DFT results

According to r²SCAN+rVV10, the removal of one surface atom as H2O(g) on previously adsorbate-free (100) face of MgO loaded with 17.0 HF per square nanometer (surface area of 1.41 nm² per cell) (remark: not checked against measurements; a rebuilt layer, which a real surface needn't reach; an upper bound) has a lowest-energy removal cost among the sites examined, any ligands taken off the surface of 1.05 eV.